H-terminated Si(111) (one H per surface Si atom), etch step (*Si)GeBr3 + HCl(g) → *SiH + GeBr3Cl(g) (HCl breaking the last Ge-Si back bond), in-plane cell area of 1.15 nm²
functional: r²SCAN+rVV10
change in the slab's outward dipole per simulation cell on going from the unreacted surface to the saddle point: -0.09 e Å
charge q on the reacting Si at the TS geometry by Hirshfeld partitioning: 0.06 e
charge q on the reacting Ge at the TS geometry by Hirshfeld partitioning: 0.30 e
charge q on the reacting Cl at the TS geometry by Hirshfeld partitioning: -0.16 e
charge q on the reacting H at the TS geometry by Hirshfeld partitioning: -0.02 e
outward surface dipole change per cell from before to after the step, with any gas-phase product removed: 0.38 e Å

amorphous SiO2 with a surface F coverage of 4.1 nm⁻², etch step (*O)SiF3 + HF(g) + NH3(g) → *OH + NH3(g) + SiF4(g) (HF breaking the last Si-O back bond, with NH3 as the proton's relay; once the site has reacted with 1 HF), scission of the 1.61 Å bond at the Si with starting bonds Si-F 1.56, 1.57, 1.57 Å and Si-O 1.61 Å, in-plane cell area 1.45 nm²
functional: r²SCAN+rVV10
remark: one patch of a glass that a learned potential made; one site of one small amorphous model; the surface is metastable, as it has a lower form
outward surface dipole change per cell from before to after the step, with any gas-phase product removed: 0.43 e Å